Calculations on an O vacancy near the interface of nitrided SiO2 on 4H-SiC(11-20) (0.6 Å into the amorphous SiO2 from interface 1, at a site bonded to 2 Si) with TASK (remark: one site in one model; shallow levels aren't counted) yield an energetically favored charge state across the whole 4H-SiC bandgap of 0.00 e.